CdAs₂Cl₂ [R3̄m] by HSE06 hybrid DFT => calculated minimum direct band gap 1.85 eV
CdAs₂ (cadmium diarsenide) [I4₁22], (321) surface by r2SCAN+rVV10 => γ_surf 0.7 J/m^2